crystal, space group, system, method, remark, result
Ca2AlGaO5, "Cm, no. 8", -, LDA, doubtful: it includes the strain energy of another functional's geometry, mixing enthalpy with respect to Fmmm Ca2Al2O5 and Fmmm Ca2Ga2O5 1.249 meV/atom
NiZnAl, P42/mmc, on the lattice of NiZnGa, r2SCAN, -, D(E) averaged from about 0.2 eV below to about 0.2 eV above EF 0.355 states/eV per atom; max. atomic spin moment ms 0.000 μB; direction-averaged Drude plasma frequency 6.409 eV; in-plane Drude plasma frequency 6.939 eV; unscreened plasma frequency along c 5.189 eV; direction-averaged ρλ 10.31 10⁻¹⁶ Ω m²
Sc2ZrZn, "P4/mmm, no. 123", -, PBEsol, without LO-TO splitting, ω_max(Γ) 207 cm⁻¹
BeZn4S5, "I-4m2, no. 119", +1.2% isotropic strain within the (001) plane, HSE06, without LO-TO splitting, ω_max(Γ) 556 cm⁻¹